Computed values

Ru(0001) slab with an ordered (2×2) overlayer of O adatoms in threefold hcp positions (¼ monolayer), surface Ru atom (bonded to O and 9 Ru, and to Br of the adsorbate; 1.1 Å below the adsorbate-free surface's top heavy atom; one of 3 alike) beside reacted TiBr4 (split into Br3Ti (on O and Ru) and Br (on Ru)), θ = 0.99 nm⁻² by r2SCAN+rVV10 (remark: other products may be lower) => internuclear distance of the ruthenium-oxygen bond 2.00 angstrom, length of the shortest ruthenium–ruthenium bond 2.59 angstrom, longest Ru-Ru bond distance 2.82 angstrom, ruthenium–bromine bond distance to the adsorbate 2.60 angstrom